{"formula": "the reaction Ru(cymene)(tmm)* → Ru(cymene)* + tmm* on Ru(0001) precovered with 5.0 O per nm²", "case": "1.59 nm² cell, cymene: p-cymene, tmm: trimethylenemethane", "xc": "RPBE//rev-vdW-DF2", "remark": "the path may rise further; only an estimate, as no saddle converged; the reactant is unbound in this method, so this means little", "E_TS − E_IS, with the adsorbed reactant as initial state [eV]": 0.67}
{"formula": "reaction Mo(C6H6)2* → Mo(cyclo[CCHCHCHCHCH])(C6H6)* + H* on Mo/Si-terminated tetragonal MoSi2(110)", "xc": "rev-vdW-DF2", "remark": "this method missed its lab check", "E_TS − E_IS, with the adsorbed reactant as initial state [eV]": 0.39, "transition-state energy relative to the gas-phase reactant [eV]": -0.53}
{"formula": "dissociation of adsorbed CH₃C(O)₂CHC(O)O into adsorbed CH₃C(O)₂CHCO and O on Rh(100)", "xc": "r2SCAN+rVV10//rev-vdW-DF2", "remark": "the same calculation in rev-vdW-DF2 missed its lab check", "E_TS − E_IS, with the adsorbed reactant as initial state [eV]": 1.22}
{"formula": "the reaction HCOOH* → HCO* + OH* on Ir(111) precovered with 3.1 acac per nm²", "case": "1.61 nm² cell, acac: acetylacetonate", "xc": "optB88-vdW//rev-vdW-DF2", "remark": "the same calculation in rev-vdW-DF2 missed its lab check on clean surfaces' barriers; the layer rearranges into a lower form than its reference; the layer has a lower arrangement that the search missed; counts from the reactant's rearranged layer; the top may be too high, as its layer is in a higher form than the reactant's; the search may have missed a lower arrangement of the layer", "E_TS − E_IS, with the adsorbed reactant as initial state [eV]": 0.98}
{"formula": "scission of surface-bound SiH₂N(CH₃)₂ into surface-bound N(CH₃)₂ and SiH₂ on the Co/Si termination of CoSi₂(110)", "xc": "optB88-vdW//rev-vdW-DF2", "remark": "the same calculation in rev-vdW-DF2 missed its lab check; the saddle has no imaginary mode on a rigid slab; the barrier may be too low, as DFT didn't follow the whole path", "E_TS − E_IS, with the adsorbed reactant as initial state [eV]": 0.68}
{"formula": "the reaction HfH(NH2)CpCl2* → HfH(NH2)CpCl* + Cl* on Hf/N-terminated HfN(100)", "xc": "RPBE//rev-vdW-DF2", "E_TS − E_IS, with the adsorbed reactant as initial state [eV]": 0.31}
{"formula": "elementary step (CH₃)₂NNH₂* → N(CH₃)₂* + NH₂* on Mo(110) at an F precoverage of 10.7 nm⁻²", "case": "in-plane cell area 1.12 nm²", "xc": "r2SCAN+rVV10//rev-vdW-DF2", "remark": "the same calculation in rev-vdW-DF2 missed its lab check on clean surfaces' barriers; the layer rearranges into a higher form than its reference, and a lower one may exist; the layer has a lower arrangement that the search missed", "E_TS − E_IS, with the adsorbed reactant as initial state [eV]": 0.64}
{"formula": "the reaction CH3C* → CH3* + C* on Al-terminated NiAl(100)", "xc": "rev-vdW-DF2", "remark": "this method missed its lab check", "E_TS − E_IS, with the adsorbed reactant as initial state [eV]": 1.43}
{"formula": "the reaction CF2C(O)CC(CF2)O* → CF2C(O)CC(CF)O* + F* on Al/Cu-terminated η2-CuAl(001) (axes b < c < a)", "xc": "rev-vdW-DF2", "remark": "this method missed its lab check; the saddle has no imaginary mode on a rigid slab", "E_TS − E_IS, with the adsorbed reactant as initial state [eV]": 0.26}
{"formula": "the reaction Ru(C6H6)(chd)* → Ru(cyclo[CH2CHCHCHCHCH])(C6H6)* + H* on Al-terminated RuAl(100) precovered with 16.1 H per nm²", "case": "1.61 nm² cell, chd: 1,3-cyclohexadiene", "xc": "r2SCAN+rVV10//rev-vdW-DF2", "remark": "the same calculation in rev-vdW-DF2 missed its lab check on clean surfaces' barriers; DFT didn't follow the whole path", "E_TS − E_IS, with the adsorbed reactant as initial state [eV]": 2.12}
{"formula": "the reaction AlH3(N(CH3)3)* → AlH2(N(CH3)3)* + H* on Al-terminated θ-CuAl2(001) precovered with 2.2 Me-amd per nm²", "case": "1.83 nm² cell, Me-amd: N,N'-dimethylacetamidinate", "xc": "rev-vdW-DF2", "remark": "this method missed its lab check on clean surfaces' barriers; the layer has a lower arrangement that the search missed; the layer rearranges into a higher form than its reference, and a lower one may exist", "E_TS − E_IS, with the adsorbed reactant as initial state [eV]": 0.86, "transition-state energy relative to the gas-phase reactant [eV]": -0.28}
{"formula": "HCHO* → CH₂* + O* on the Al-terminated Ni₂Al₃(101̄1) surface", "xc": "optB88-vdW//rev-vdW-DF2", "remark": "the same calculation in rev-vdW-DF2 missed its lab check", "E_TS − E_IS, with the adsorbed reactant as initial state [eV]": 0.78, "transition-state energy relative to the gas-phase reactant [eV]": -1.91}
{"formula": "reaction AlH3(N(CH3)3)* → AlH2(N(CH3)3)* + H* on Al-terminated Al3Ta(110) precovered with 7.2 Cl per nm²", "case": "in-plane cell area 1.4 nm²", "xc": "rev-vdW-DF2", "remark": "this method missed its lab check on clean surfaces' barriers; the surface itself rearranges; an adsorbed state may be short-lived; the layer has a lower arrangement that the search missed; may include a further rebuilding of the surface", "E_TS − E_IS, with the adsorbed reactant as initial state [eV]": 0.08}
{"formula": "CH₃CH(CH₃)NCH₂* → CH₃CH(CH₃)NCH* + H* on the Ni/Si-terminated NiSi(010) surface (lattice parameters b < a < c)", "xc": "optB88-vdW//rev-vdW-DF2", "remark": "the same calculation in rev-vdW-DF2 missed its lab check", "E_TS − E_IS, with the adsorbed reactant as initial state [eV]": 1.06, "transition-state energy relative to the gas-phase reactant [eV]": -1.47}
{"formula": "reaction CH4* → CH3* + H* on Si-terminated IrSi(011) (axes b < a < c) precovered with 8.9 CH3 per nm²", "case": "in-plane cell area 1.57 nm²", "xc": "rev-vdW-DF2", "remark": "this method missed its lab check on clean surfaces' barriers; the layer rearranges into a lower form than its reference; the layer has a lower arrangement that the search missed; counts from the reactant's rearranged layer; the top may be too high, as its layer is in a higher form than the reactant's", "E_TS − E_IS, with the adsorbed reactant as initial state [eV]": 1.90}